Simulation summary

[PBEsol] orthorhombic La2ScGe2 [Immm]: bulk modulus = 67 GPa
[PBEsol] tetragonal CdLaZnIn2 [I4mm]: lowest optical phonon at the zone centre (negative if imaginary) = 58.74 cm⁻¹, resistivity from phonons at 300 K (in the basal plane) = 16.26 μΩ cm, resistivity from phonons at 300 K (along c) = 59.36 μΩ cm, electron-phonon coupling constant λ = 0.307, electrons' mean free path at 300 K = 13.31 nm
[LDA] tetragonal Ag2CuAsTe4 [I-4], +2% biaxial strain in the (110) plane, other dimensions held: density of states within about 0.2 eV of the Fermi level = 0.426 states/eV per atom, energy relative to the unstrained cell = 8.969 meV/atom, mean in-plane stress, positive in tension = 2.228 GPa
[r2SCAN-L] cubic MoRu2Zn [Fm-3m], at 10 GPa: density of states within about 0.2 eV of the Fermi level = 0.231 states/eV per atom, mean Fermi velocity = 4.767 10⁵ m/s
[PET-OMat-S (machine-learned potential)] trigonal LiInTe2 [P-3m1], +1.5% uniaxial strain along [11-20]: lowest optical phonon at the zone centre (negative if imaginary) = 74.43 cm⁻¹
[PET-MAD-S 1.6 (machine-learned potential)] CaPdAuZn [R3m] (remark: without LO-TO splitting): highest zone-center phonon frequency = 200 cm-1
[SevenNet-l3i5 (machine-learned potential)] tetragonal BaEu4Li [P4/mmm]: lowest optical phonon at the zone centre (negative if imaginary) = 25.92 cm⁻¹
[HSE06] Zr2Si2TeSe [P4mm]: formation energy = -1.1 eV/atom